r²SCAN gives Mg6RhSn2 (space group P-62m) an unscreened Drude plasma energy of 4.69 eV, a smallest eigenvalue of the unscreened plasma frequency tensor of 3.95 eV, an energy of the lowest plasmon mode of 12.23 eV, a localised surface plasmon Q factor (−ε$_1$/ε$_2$) for 633 nm light of 0.04, a solar energy absorption of an opaque layer of 37 % and a visible light transmittance of a 10 nm film of 16 %.

r²SCAN gives tetragonal YNi$_2$In$_2$ intermetallic (space group No. 129) an unscreened Drude plasma energy of 4.78 eV, a smallest eigenvalue of the unscreened plasma frequency tensor of 3.81 eV, an energy of the lowest plasmon mode of 12.20 eV, a localised surface plasmon Q factor (−ε$_1$/ε$_2$) for 633 nm light of 0.60, a solar energy absorption of an opaque layer of 38 % and a visible light transmittance of a 10 nm film of 40 %.

r2SCAN+rVV10 predicts that rhombohedral Sc$_3$CF$_3$ (space group No. 148) has an unscreened Drude plasma energy of 1.98 eV, a smallest eigenvalue of the unscreened plasma frequency tensor of 0.74 eV, an energy of the lowest plasmon mode of 0.92 eV, a width of the transparency window above the plasmon of 0.00 eV, a solar energy absorption of an opaque layer of 68 % and a visible light transmittance of a 10 nm film of 62 %.

r²SCAN predicts that cubic PtIn$_7$GeO$_8$ (space group No. 216) has an unscreened Drude plasma energy of 1.51 eV, an energy of the lowest plasmon mode of 0.54 eV, an interband absorption edge of 1.83 eV, a width of the transparency window above the plasmon of 1.29 eV, a solar energy absorption of an opaque layer of 76 % and a visible light transmittance of a 10 nm film of 57 %.